Simulation summary

* BN (space group P6̄m2, No. 187), -3% axial strain in the [11̄00] direction: rVV10 E(ε) − E(0) 21.78 meV per atom, longitudinal stress in uniaxial tension (+) or compression (−) -25.89 GPa
* Li₃NbS₃Te (space group R3m, No. 160), +2% (0001) biaxial strain: r²SCAN E(ε) − E(0) 1.198 meV per atom, average in-plane normal stress (+ tensile, − compressive) 0.323 GPa